{"compound": "ALD surface step Cu(CH3C(O)CHC(CH2)O)* → Cu* + CH3C(O)CHC(CH2)O* on the Al-terminated θ-CuAl2(001) slab", "method": "rev-vdW-DF2", "Cu-O bond length in the transition state (breaking bond) [Å]": 2.97, "imaginary frequency of the transition state (magnitude, rigid slab) [1/cm]": 27, "q_Bader(ads) at the TS [e]": -2.44, "zero-point vibrational energy correction to the forward reaction barrier [eV]": 0.00}